First-principles data

When tetragonal CaPdPtGa₂ (I-4m2, tetragonal) (at the lattice parameters of CaPdCuGa₂) is calculated with PBEsol+DMFT, the largest long-lived d-shell local moment in the paramagnetic state is 0.000 Bohr magnetons, the max. instantaneous d moment is 0.679 Bohr magnetons and the mass enhancement m*/m is 1.005.

When hexagonal Ti₄SiC₂Sb (P-6m2, hexagonal) is calculated with PBEsol+DMFT, the largest long-lived d-shell local moment in the paramagnetic state is 0.085 Bohr magnetons, the max. instantaneous d moment is 1.583 Bohr magnetons and the mass enhancement m*/m is 1.110.